First-principles data

Crystal & Space group & System & Theory & Remark & Result & observed \\
\hline
BaSiGe & P2/m & superlattice with a 1 + 1 repeat & DFT (r2SCAN) & - & R at 589 nm 46.02 %; extinction coefficient κ (λ = 589 nm) 2.287; index of refraction n for 193 nm light 0.879; extinction coefficient κ (λ = 193 nm) 2.235 & - \\
D022 Pd$_{3}$Nb & - & - & r2SCAN+D3(BJ) & - & E$_{form}$ -0.5 eV/atom & - \\
InAgCu$_{2}$ & Pmmn & - & DFT (PBEsol) & - & E$_{form}$ 0.0 eV/atom & - \\
fluorite-type SnO2 & Fm-3m & - & PET-OMat-S (machine-learned potential) & - & compression modulus 175 GPa & SnO2 (rutile, P42/mnm): bulk modulus 212.3 GPa \\
Mg2LiY & P4/mmm & 1 + 1 superlattice & DFT (PBEsol) & - & near-Fermi-level density of states (DOS, window half-width ≈ 0.4 eV) 0.841 states/eV per atom; Hill shear modulus 17.10 GPa; VRH Young's modulus 43.79 GPa; ν (Hill average) 0.281; longitudinal wave speed c$_{L}$ in a polycrystal 4.703 km/s; transverse acoustic velocity v$_{T}$ in polycrystalline form 2.598 km/s & - \\
NbNa$_{2}$Cl$_{2}$Br$_{4}$ & C2/m & - & DFT (r2SCAN) & - & average distance from Na to its 11 nearest neighbors 3.546 Å & - \\
AuTiGeSi & P4/nmm & - & revTPSS & - & R at 589 nm 62.51 %; index of refraction n for 193 nm light 1.271; extinction coefficient κ (λ = 193 nm) 2.535 & - \\
GaAlAg$_{2}$O$_{4}$ & R$\bar{3}$m & superlattice with a 2 + 2 repeat & hybrid DFT (HSE06) & doubtful & hole conductivity effective mass (directional harmonic mean) 0.794 mₑ & - \\
Ag$_{2}$BrI & - & nanosheet, two monolayers stacked with a 180° twist, iodine above silver & r2SCAN+D3(BJ) & - & unit-cell parameter a 4.387 Å; nearest-neighbor distance averaged over all atoms 2.774 Å; separation of the outermost nuclei along the surface normal 11.15 Å; center-to-center interlayer distance 7.094 Å & - \\
Co$_{3}$Ta & I4/mmm & - & vdW-DF-C09 & - & near-Fermi-level density of states (DOS, window half-width ≈ 0.4 eV) 1.275 states/eV per atom & - \\
CuNb$_{5}$ & Cmmm & - & PET-MAD-S 1.6 (machine-learned potential) & - & Hill shear modulus 40.34 GPa; VRH Young's modulus 110.6 GPa; ν (Hill average) 0.371; longitudinal wave speed c$_{L}$ in a polycrystal 4.793 km/s; transverse acoustic velocity v$_{T}$ in polycrystalline form 2.170 km/s; Θ$_{D}$ (elastic) 283.0 K & - \\
SnCu$_{4}$GeS$_{6}$ & P1 & superlattice with a 2 + 2 repeat & HSEsol & - & computed band gap 0.8 eV & - \\
Zr2TeSeS2 & P2/m & SL with (m, n) = (2, 2) & rev-vdW-DF2 & - & V/N 25 Å³ per atom & - \\
Nb$_{3}$Hf$_{3}$Si$_{2}$ & R32 & superlattice with a 1 + 1 repeat & DFT (PBEsol) & - & E$_{form}$ -0.3 eV/atom & - \\
PtFe$_{2}$Nb & P4/mmm & - & RPA@PBEsol & doubtful: it includes the strain energy of another functional's geometry & E$_{form}$ -0.2 eV/atom & - \\
KO (dipotassium peroxide) & Cmce & - & mBEEF & - & E$_{form}$ -1.3 eV/atom & formation enthalpy -496 kJ/mol for K2O2 (298 K) \\